First-principles data

Q: What does r²SCAN give for Ca₂Ag₃Zn₅ [P4̄m2, no. 115]?
A: The unscreened plasma energy of free electrons is 5.70 eV, the least unscreened plasma energy over polarisations is 4.11 eV, the lowest plasmon is 9.83 eV, the plasmonic quality −ε1/ε2 at 633 nm is 2.0, the sunlight absorbed by an opaque piece is 19 % and the daylight through a 10 nm film is 38 %.

Q: What does r²SCAN give for Y₆PS₅ [C2/m, no. 12]?
A: The plasma frequency is 4.89 eV, the rms Fermi velocity is 7.09 ×10⁵ m/s, the resistivity times mean free path is 15.6 ×10⁻¹⁶ Ω m², the lowest plasma frequency is 4.54 eV, the highest plasma frequency is 5.18 eV and the resistivity times mean free path along best axis is 14.2 ×10⁻¹⁶ Ω m².

Task: estimate the r²SCAN+rVV10 result for K₃CeY₂Se₆ [C2/m, no. 12].
Answer: electron density of states mass 1.6 m_e, effective density of conduction states at 300 K 4.9e+19 per cm³, distance to the next conduction band of its spin 0.03 eV, distance to the conduction bottom of the other spin 0.06 eV, hole density of states mass 21 m_e and effective density of valence states at 300 K 2.4e+21 per cm³

Q: What does r²SCAN give for TiRuRh₆ [P4/mmm, no. 123]?
A: The states at the Fermi level is 0.82 per eV per atom.

Q: What does r²SCAN give for Sr₂InSi₂ [P4/mbm, no. 127]?
A: The plasma frequency is 3.39 eV, the rms Fermi velocity is 5.73 ×10⁵ m/s, the resistivity times mean free path is 26.6 ×10⁻¹⁶ Ω m², the lowest plasma frequency is 2.58 eV, the highest plasma frequency is 3.72 eV and the resistivity times mean free path along best axis is 25.1 ×10⁻¹⁶ Ω m².

Task: estimate the r²SCAN+U+rVV10 result for Cs₃W₂OCl₁₀ [I4/mmm, no. 139].
Answer: net magnetic moment 0.0 μB per atom

Task: estimate the r²SCAN result for Sc₄MgRu [P4/mmm, no. 123].
Answer: states at the Fermi level per eV per atom of its element (Sc 3d) 0.65 and states at the Fermi level per eV per atom of its element (Ru 4d) 0.24

Task: estimate the r²SCAN+rVV10 result for C₁₂H₁₅NOS [P1̄, no. 2].
Answer: calculated least direct gap 2.60 eV

Task: estimate the r²SCAN result for CaRh₂Ge₂ [P4/nmm, no. 129].
Answer: states at the Fermi level 0.43 per eV per atom

Task: estimate the r²SCAN result for Ba₂NiAgZn₆ [Fm3̄m, no. 225].
Answer: plasma frequency 3.93 eV, rms Fermi velocity 4.95 ×10⁵ m/s and resistivity times mean free path 17.2 ×10⁻¹⁶ Ω m²

Task: estimate the r²SCAN+rVV10 result for Cs₄BrCl₃ [Pm3̄m, no. 221].
Answer: shear modulus 6.1 GPa, Young's modulus 16.1 GPa, Poisson ratio 0.33, density 3.46 g/cm³, hydrostatic bulk modulus 15.4 GPa and universal anisotropy index 6.4

Task: estimate the r²SCAN result for 193Ir Mössbauer spectroscopy of Y₂CoIrAl [Imm2, no. 44].
Answer: isomer shift against Ir metal (Ir) 1.88 mm/s